Calculated properties

1. rutile SnO2 (space group P42/mnm), (100) surface, 12.1 Å film: DFT-PBE specific surface energy 1.06 J/m²
2. monoclinic Pt2AuAg (010) (space group C2/m), film 7.0 angstroms in thickness: DFT (LDA) (remark: doubtful: it includes the strain energy of another functional's geometry) specific surface energy 2.21 J/m²
3. orthorhombic Ag2CuSn (100) (space group Pmn21), film 9.2 angstroms in thickness: DFT-PBEsol specific surface energy 0.80 J/m²
4. ZrTiO4 (space group I41/a), (001) surface, 10.4 Å film: SevenNet-0 (machine-learned potential) specific surface energy 0.78 J/m²
5. tetragonal ordered W0.5Mo0.5Si2 (001) (space group I41/amd), film 3.9 angstroms in thickness: MACE-MPA-0 (machine-learned potential) specific surface energy 2.17 J/m²
6. VPtSi (space group F-43m), (110) surface, 4.1 Å film: DFT (LDA) (remark: doubtful: it includes the strain energy of another functional's geometry) specific surface energy 2.23 J/m²
7. rhombohedral ZnHfO3 (11-20) (space group R3c), film 7.9 angstroms in thickness: PET-OMat-S (machine-learned potential) specific surface energy 1.20 J/m²
8. hexagonal CsZrBr3 (10-10) (space group P63/mmc), film 13.8 angstroms in thickness: DFT-PBEsol specific surface energy 0.10 J/m²
9. MgLaAuAl (space group F-43m), (110) surface, 10.2 Å film: PET-OMat-S (machine-learned potential) specific surface energy 0.69 J/m²
10. cubic Ca2OsH6 (111) (space group Fm-3m), film 16.5 angstroms in thickness: DFT-r2SCAN (remark: doubtful: it includes the strain energy of another functional's geometry) specific surface energy 0.60 J/m²
11. rhombohedral TlBiSeTe (11-20) (space group R3m), film 8.7 angstroms in thickness: SevenNet-l3i5 (machine-learned potential) specific surface energy 0.19 J/m²
12. monoclinic tungsten diphosphide (100) (space group C2/m), film 14.9 angstroms in thickness: optB88-vdW (remark: doubtful: it includes the strain energy of another functional's geometry) specific surface energy 1.71 J/m²
13. rhombohedral MgPdO2 (10-10) (space group R-3m), film 3.5 angstroms in thickness: DFT-r2SCAN (remark: doubtful: it includes the strain energy of another functional's geometry) specific surface energy 1.00 J/m²
14. orthorhombic VCo2NiSi2 (100) (space group Pmn21), film 5.4 angstroms in thickness: MACE-MPA-0 (machine-learned potential) specific surface energy 2.35 J/m²
15. ilmenite-type lithium niobate (0001), film 18.9 angstroms in thickness: DFT-PBE (remark: doubtful: it includes the strain energy of another functional's geometry) specific surface energy 0.32 J/m²
16. rock-salt manganese(II) oxide (001), film 13.3 angstroms in thickness: DFT-PBE (remark: not the ground state) specific surface energy 0.51 J/m²